wolframite-type MgO4W / PBE0 / calculated largest energy gap near the Fermi level 5.613 eV / calculated electronic gap between occupied and empty levels 5.613 eV; vs experiment: band gap 4.06 eV (wolframite, direct, optical absorption)
La2PbTiO6 (R3), P substituting for O (site 1 of 2), 1 in 24 / HISS (remark: doubtful) / calculated largest energy gap near the Fermi level 1.920 eV